Computed values

| crystal | space group | case | theory | remark | result |
|---|---|---|---|---|---|
| amorphous In2O3 | - | In atom (with a share of the trapped electrons; neighbours O at 2.15, 2.15, 2.18, 2.21 and 2.45 Å; nearest metal In at 2.86 Å; 2.67 Å from the defect) at interstitial H (charge -1; as a hydroxyl; nearest metals In at 2.4 Å, In at 2.5 Å, In at 2.7 Å, In at 2.9 Å and In at 2.9 Å) | HSE06 ΔSCF on r2SCAN geometries | not checked against measurements; a learned potential made the glass; it may ionize in a larger cell; metals trap two of the electrons, and in HSE06 such forms are almost never as stable as charge +1; includes a lasting rearrangement of the glass; without the cell's charged background, about 0.2 eV higher per unit of positive charge | XPS chemical shift ΔE_b of the In 3d level relative to its mean in the defect-free film -0.89 eV |
| amorphous ternary oxide containing indium and zinc in a mole ratio of 2 to 1 | - | In atom (bonded to 6 O and 1 H; to 6 O without the defect; 2.37 Å from the defect) at interstitial H (charge -1; as H on metal; nearest metals In at 1.8 Å, In at 2.1 Å, In at 2.4 Å, Zn at 3.0 Å and Zn at 3.1 Å) | r2SCAN meta-GGA | not checked against measurements; a learned potential made the glass; usually not the lowest form at this charge; without the cell's charged background, about 0.2 eV higher per unit of positive charge; with the core hole its sign may differ | initial-state chemical shift of the In 1s binding energy from its mean in the defect-free film -0.16 eV; initial-state ΔBE(In 1s) vs. the same atom without the defect -0.09 eV |
| boundary self-diffusion in fcc Ir along the Σ5 (210)[001] STGB | - | - | DFT (PBEsol) | the same calculation in r2SCAN missed its lab check | vacancy migration barrier along [001] (Ir vacancy) 1.36 eV; vacancy migration barrier along [1-20] (Ir vacancy) 1.76 eV; E_m^SIA along [001] for Ir 1.17 eV; E_m^SIA along [1-20] for Ir 1.68 eV |
| reaction Rh(C2H4)2(acac)* → Rh(C2H4)2* + acac* on Rh(111) precovered with 1.3 acac per nm² | - | 1.57 nm² cell, acac: acetylacetonate | RPBE//rev-vdW-DF2 | - | transition-state destabilisation relative to the clean surface, both energies referenced to the gas (positive = less stable) 0.75 eV |
| gas-phase dissociation Cr(CO)5(NCMe)⁺ → Cr(CO)5⁺ + MeCN | - | NCMe: acetonitrile | ωB97M-V//ωB97X-D3(BJ) | not checked against measurements; far from the other functionals; the double hybrid and the other functionals disagree; a ground state's spin is unsure | 0 K dissociation energy 2.06 eV |
| orthorhombic Si2CN4 | #41 | point defect Pb_Si | r2SCAN meta-GGA | - | QTAIM charge of the Pb atom with the defect in the 0 charge state 1.81 e; QTAIM charge of the Pb atom with the defect in the -1 charge state 1.42 e; QTAIM charge of the Pb atom with the defect in the -2 charge state 1.24 e |
| a-InGaZnO (In:Ga:Zn = 1:4:1) | - | O atom (bonded to 2 Ga and 1 Zn; 3.69 Å from the defect) at an O vacancy holding one H (charge -1; as H on metal; the missing O was bonded to 1 In, 1 Ga and 1 Zn; nearest metals Zn at 2.2 Å, Ga at 2.2 Å, In at 2.5 Å, Ga at 2.8 Å and Zn at 3.1 Å) | r2SCAN meta-GGA | such values missed their lab check; a learned potential made the glass; it may ionize in a larger cell; metals trap two of the electrons, and in HSE06 such forms are almost never as stable as charge +1 | ¹⁷O quadrupole coupling constant (C_Q) 6.18 MHz; quadrupole asymmetry parameter η 0.31 |
| fluorinated monoclinic ZrO2(001), with 7.5 bridging F per nm² | - | etch step *ZrF2 + *O + HF(g) + H2O(g) → *ZrF2-F + *O-H + H2O(g) (HF splitting its H-F bond over ZrF2 and O, with H2O as the proton's relay), in-plane cell area of 1.07 nm² | rev-vdW-DF2//r2SCAN+rVV10 | not checked against measurements; no saddle was found; the barrier from the intact adsorbed state is unknown | overall reaction barrier, taken as the greatest climb from any state to a later one on the energy profile including desorption 0.62 eV |
| Ru(CH3)Cp(CO)2 adsorbed on Ru(0001) precovered with 10.1 O per nm² | - | A = 1.59 nm² | optB88-vdW//rev-vdW-DF2 | the same calculation in rev-vdW-DF2 missed its lab check on clean surfaces | E_ads (negative if bound) -1.20 eV |
| nitrogen substituting for oxygen near the interface of amorphous HfO2 on amorphous InGaZn4O7 | - | 2.7 Å into the a-InGaZn4O7 from interface 1 | r2SCAN meta-GGA | one site in one model; the glass itself may hold the carrier; includes a wider rearrangement of the stack; an unsure charge correction; its depth differs with its charge; the same calculation in HSE06 missed its lab check | E_t − E_v (+5/+4), a-InGaZn4O7 0.86 eV; E_t − E_v (+4/0), a-InGaZn4O7 1.17 eV; E_t − E_v (+4/-1), a-InGaZn4O7 1.17 eV |
| hydroxylated β-Ga2O3 substrate, (010) face, OH site density 5.8 nm^-2 (terminal) and 5.8 nm^-2 (bridging) | - | reaction O-H* + ZrCp(NMe2)3 → O-Zr(C5H5)(NMe2)2* + HNMe2 (first ligand exchange), surface supercell of 1.37 nm² | transition-state theory on r2SCAN+rVV10 | this method missed its lab check on barriers; a barrierless path may exist; a lower path may exist | log10 k (s⁻¹) for barrier crossing from the adsorbed state, 100 °C 10.2; log10 k (s⁻¹) for barrier crossing from the adsorbed state, 200 °C 10.5; log10 k (s⁻¹) for barrier crossing from the adsorbed state, 300 °C 10.7; log10 k (s⁻¹) for barrier crossing from the adsorbed state, 400 °C 10.9 |
| MoF6 adsorption on fluorinated bixbyite Y2O3(111), bridging F coverage 3.1 nm⁻² | - | molecular adsorption, coverage 0.52 nm⁻² | r2SCAN+rVV10 | partly dissociated, with a bond stretched by over 18%; a bond of the surface opens | shortest bond length between an F atom of the adsorbate and an Y atom of the surface 2.32 Å; shortest bond length between an Mo atom of the adsorbate and an O atom of the surface 1.75 Å; largest change in molybdenum-fluorine bond length on adsorption 0.407 Å |